Computed values

bare (0001)-oriented Ru, band of the C-C stretch of CH bonded to two C and Co (mixed with the bend of CH bonded to two C and Co; the higher in wavenumber of 2 such; 2 modes per cell) at the reacting site after the step CoCp(CO)2 → Co(C5H5)(CO)* + CO*, 1.0 nm² surface cell by GGA-PBEsol (remark: not checked against measurements; the product may have lower forms) → surface-normal component of the infrared intensity per cell 0.0 km/mol
single Ti adatom on α-cristobalite SiO2(101) with 2.4 OSiMe3 and 2.4 OH per nm², adsorbed without reacting with the surface by r2SCAN+rVV10 (remark: this method missed its lab check; may include a change of the surface itself; an atom lies within the surface) → binding energy relative to the free atom (positive = bound) 0.78 eV
amorphous HfO2 with 6.7 F per nm², ligand transfer F* + Ga(CH3)3 → CH3* + GaF(CH3)2, which hands CH3 to a top Hf atom (originally bonded to 5 F and 1 O), 1.19 nm² cell by transition-state theory on r2SCAN+rVV10 (remark: this method missed its lab check on barriers; a higher saddle may lie on the way; a lower path may exist; one patch of a glass that a learned potential made; the barrier may be largely the molecule's release from another site; the products lie above the transition state; the saddle may be that of another motion; the surface is metastable, as it has a lower form) → log10 of the rate per empty site in s⁻¹ for gas-phase reactant at 1 Torr crossing the barrier at 150 °C -7.5, log10 of the rate per empty site in s⁻¹ for gas-phase reactant at 1 Torr crossing the barrier at 250 °C -6.0, log10 of the rate per empty site in s⁻¹ for gas-phase reactant at 1 Torr crossing the barrier at 350 °C -4.9, log10 k_ads→TS (s⁻¹) at 150 °C, adsorbed state as reactant -5.0, log10 k_ads→TS (s⁻¹) at 250 °C, adsorbed state as reactant -1.4, log10 k_ads→TS (s⁻¹) at 350 °C, adsorbed state as reactant 1.1
beta-Ga2O3 (C2/m), S on O's site next to a vacancy of O, on the O site with 3 Ga neighbours at a mean 1.91 Å and the O site with 3 Ga neighbours at a mean 1.87 Å, net spin 1 μB at charge +1 and 0 μB at charge 0, in a metastable form at charge +1 by DD-r2SCAN + one-dimensional multiphonon theory with HSE06 coupling (remark: one charge is never the lowest (negative U); the host also self-traps holes; from an extrapolated curve; depends on where the coupling is taken; such values missed their lab check badly, and real capture can be far faster) → hole-capture cross section of the 0 charge state at 300 K, direct multiphonon process 2.3e-21 cm²
bare hexagonal La2O3(0001), C atom (bonded to O and Mo, and to La of the surface) of intact adsorbed Mo(CO)6, coverage 0.83 per nm² by HSE06 ΔSCF on r2SCAN+rVV10 geometries (remark: its lab check passed, but had no case like this; a bond of the surface opens; a little less sure, as it converged slowly) → C 1s BE (vs. E_vac of the adsorbate-free surface, one-point calibration to experiment) 291.31 eV
Si (Fd-3m), O on Si's site at the Frank partial of interstitial type, Burgers vector 1/3⟨111⟩, line along ⟨110⟩, fault plane (111), core structure: 5/7 ring, with every atom fourfold, one defect per 15.4 Å of line by r2SCAN meta-GGA → nearest-neighbor distance of O in bulk, q = 0 1.69 Å, Löwdin partial charge of O in the bulk for the 0 charge state -0.78 e, bulk defect relaxation volume (q = 0) -13.0 Å^3
alpha-quartz GeO2 (P3_121, trigonal), germanium-site magnesium (MgGe), charge +2, spin 2, about C1 symmetry, nucleus: O with 2 Ge at 1.75 to 1.76 Å, 5.56 Å from the atom with the most spin by DD-PBE0 on HSE06 geometries (remark: a lower, rearranged state exists; the ground state is unsure) → isotropic hyperfine parameter a for ¹⁷O -3.71 MHz, electron–nuclear dipolar coupling constant T for ¹⁷O (A∥ = A_iso + 2T) -1.05 MHz, electric quadrupole interaction constant eQV_zz/h of O-17 -7.26 MHz, atomic spin population (Voronoi partitioning) 0.021 electrons
LiTaO3 (R3c, rhombohedral), LiNbO3 structure, (0001) biaxial tension, equal in-plane strains, zero out-of-plane normal stress by r2SCAN meta-GGA (remark: the structure may change to another form before the highest stress; past the first instability in r2SCAN) → perpendicular strain ε⊥ at an in-plane biaxial strain of 10.5% -2.8 %, perpendicular strain ε⊥ at an in-plane biaxial strain of 11% -2.6 %, perpendicular strain ε⊥ at an in-plane biaxial strain of 11.5% -2.4 %, perpendicular strain ε⊥ at an in-plane biaxial strain of 12% -2.3 %, perpendicular strain ε⊥ at an in-plane biaxial strain of 12.2% -2.5 %, perpendicular strain ε⊥ at an in-plane biaxial strain of 12.5% -2.7 %
alpha-Al2O3 (R-3c, rhombohedral), vacancy–carbon complex (VAl–CAl), charge +1, spin 3/2, about C1 symmetry, nucleus: O with 4 Al at 1.87 to 2.01 Å, 10.32 Å from the atom with the most spin by HSE06 hybrid DFT (remark: a state with opposed spins is lower; the ground state is unsure) → isotropic hyperfine parameter a for ¹⁷O -8.77 MHz, electron–nuclear dipolar coupling constant T for ¹⁷O (A∥ = A_iso + 2T) -7.64 MHz, electric quadrupole interaction constant eQV_zz/h of O-17 3.20 MHz, asymmetry parameter of the electric-field-gradient (EFG) tensor 0.62, atomic spin population (Voronoi partitioning) 0.130 electrons, local s-channel spin population (PAW-sphere projection) 0.004 electrons
Rh (Fm-3m, cubic), [1-12]-oriented step edge on the (110) face, 6-fold coordinated Rh atom (neighbors within 3.20 Å) on the stepped (7 5 -1) surface with 6.5 Å wide terraces and unreconstructed single-layer steps by GGA-PBEsol → outward relaxation perpendicular to the vicinal surface relative to the bulk-terminated position -0.17 Å, mean bond-length relaxation (d − d_bulk)/d_bulk -3.0 %, centre of gravity of the occupied d states referenced to the Fermi energy -2.24 eV
amorphous SiOCN network in which 11% of the atoms are hydrogen (simulation cell Si40O40N18C10H14), reaction Si-N + CH3OH → Si-OCH3 + H-N of one molecule with one Si-N bond, lowest identified by screening such bonds by r2SCAN on r2SCAN+rVV10 geometries (remark: barely checked against measurements; the glass is a bond-switching model; probably about 0.2 eV too low, to judge by coupled cluster on molecules; the attacked bond doesn't fully break) → energy of the transition state with respect to the separated reactants (free molecule and glass) 0.41 eV
a single Co adatom on Ag(111) under 3% of biaxial tension by transition-state theory on PBEsol with r2SCAN+rVV10's prefactor (remark: not checked against measurements; only a scale, as the barrier is under 3 kT) → per-path rate constant for hopping in the lowest-barrier direction at 25 °C 2.2e+11 s⁻¹, per-path rate constant for hopping in the lowest-barrier direction at 100 °C 3.5e+11 s⁻¹, per-path rate constant for hopping in the lowest-barrier direction at 250 °C 6e+11 s⁻¹, per-path rate constant for hopping in the lowest-barrier direction at 400 °C 8e+11 s⁻¹